Calculated properties

| Crystal | Space group | System | Theory | Remark | Energy of formation [eV] |
|---|---|---|---|---|---|
| Ge3 Ni1 Pt4 Sr2 | P-4m2 | neutral nickel on the platinum site (Ni<sub>Pt</sub>) (site 3 of 3), 30-atom cell, from the pure elements | HSE06 hybrid DFT | doubtful: it includes the strain energy of another functional's geometry | 1.10 |
| Ac1 Na2 S4 Y1 | P2/m | neutral missing actinium atom (v<sub>Ac</sub>), 32-atom cell, from the pure elements | DFT (PBEsol) | - | 9.55 |
| Cd1 O6 Sr2 Te1 | C2/m | neutral missing oxygen atom (v<sub>O</sub>) (4-fold site), 30-atom cell, from the pure elements | HSE06 hybrid DFT | doubtful: it includes the strain energy of another functional's geometry | 3.04 |
| As1 Ga3 In1 Sb3 | Pmm2 | neutral missing indium atom (v<sub>In</sub>), 32-atom cell, from the pure elements | DFT-LDA | doubtful: it includes the strain energy of another functional's geometry | 2.40 |